Simulation summary

- thallium zinc scandium fluoride (TlZnScF<sub>6</sub>) [#74]: DFT-r2SCAN V<sub>zz</sub>(Tl) -14.7 ×10²¹ V/m², η<sub>Q</sub>(Tl) 0.21, V<sub>zz</sub>(Zn) -3.08 ×10²¹ V/m², η<sub>Q</sub>(Zn) 0.03, magnitude of e²qQ/h at the Zn site 9.07 MHz, frequency of the uppermost Zn NQR line 2.72 MHz
- platinum tin sulfide (PtSn<sub>3</sub>S<sub>8</sub>) [#166]: r2SCAN+rVV10 V<sub>zz</sub>(Sn) 4.40 ×10²¹ V/m², η<sub>Q</sub>(Sn) 0.42
- NaSr3TaO6 [R-3c]: DFT-r2SCAN V<sub>zz</sub>(O) -0.60 ×10²¹ V/m², η<sub>Q</sub>(O) 0.87, magnitude of e²qQ/h at the O site 0.371 MHz, frequency of the uppermost O NQR line 0.100 MHz
- Sr-Cu-Ga-Sn compound Sr<sub>2</sub>Cu<sub>4</sub>GaSn<sub>3</sub> [#115]: DFT-r2SCAN V<sub>zz</sub>(Sr) 1.93 ×10²¹ V/m², η<sub>Q</sub>(Sr) 0.30, magnitude of e²qQ/h at the Sr site 14.2 MHz, frequency of the uppermost Sr NQR line 2.35 MHz, V<sub>zz</sub>(Ga) -4.82 ×10²¹ V/m², η<sub>Q</sub>(Ga) 0.00
- BaNbP<sub>2</sub>O<sub>8</sub> [#12]: DFT-r2SCAN V<sub>zz</sub>(Ba) -10.7 ×10²¹ V/m², η<sub>Q</sub>(Ba) 0.08, magnitude of e²qQ/h at the Ba site 60.9 MHz, frequency of the uppermost Ba NQR line 30.5 MHz, V<sub>zz</sub>(Nb) -9.08 ×10²¹ V/m², η<sub>Q</sub>(Nb) 0.66
- ScPtCu2 [Pmmn]: DFT-r2SCAN V<sub>zz</sub>(Sc) -1.35 ×10²¹ V/m², η<sub>Q</sub>(Sc) 0.38, magnitude of e²qQ/h at the Sc site 7.16 MHz, frequency of the uppermost Sc NQR line 1.51 MHz, V<sub>zz</sub>(Cu) 1.78 ×10²¹ V/m², η<sub>Q</sub>(Cu) 0.32
- Mg-Pd-Ag compound Mg<sub>4</sub>PdAg [#123]: DFT-r2SCAN V<sub>zz</sub>(Ag) -1.42 ×10²¹ V/m², η<sub>Q</sub>(Ag) 0.00
- ordered Rb<sub>0.375</sub>K<sub>0.625</sub>Br [#166]: r2SCAN+rVV10 V<sub>zz</sub>(Rb) -0.63 ×10²¹ V/m², η<sub>Q</sub>(Rb) 0.98, magnitude of e²qQ/h at the Rb site 2.05 MHz, frequency of the uppermost Rb NQR line 1.18 MHz